DFT results

- non-crystalline InGaZnO4 formed by cooling at 3 kelvin per picosecond, O atom (bonded to 1 Ga and 3 Zn; 2.87 Å from the defect) at an O vacancy (charge 0; the missing O was bonded to 1 Ga and 3 Zn; nearest metals Ga at 1.6 Å, Zn at 1.8 Å, Zn at 1.8 Å, Zn at 3.1 Å and Ga at 3.4 Å): HSE06 on r2SCAN geometries (remark: such values missed their lab check; a learned potential made the glass) ¹⁷O quadrupolar coupling constant C_Q 1.72 MHz